| Formula | Symmetry | Theory | Mean distance from Lu to its 10 nearest neighbours [Å] | Mean distance from La to its 10 nearest neighbours [Å] |
|---|---|---|---|---|
| La2Lu2Co2Sn5 | Cm | DFT (r2SCAN) | 3.264 | 3.309 |